Computed values

PtRbO6Cl (P312), +0.5% [0001] uniaxial strain by r2SCAN meta-GGA → wavenumber of the lowest-lying optical phonon at the Brillouin zone centre (negative if imaginary) 65.14 cm⁻¹, mean clamped-ion dielectric constant 4.225, long-wavelength refractive index n_∞ averaged over polarisation directions 2.055, optical birefringence (extraordinary minus ordinary) -0.671
KAgH3 (potassium silver hydride) (I4/mmm) by DFT (PBEsol) → wavenumber of the lowest-lying optical phonon at the Brillouin zone centre (negative if imaginary) 81.85 cm⁻¹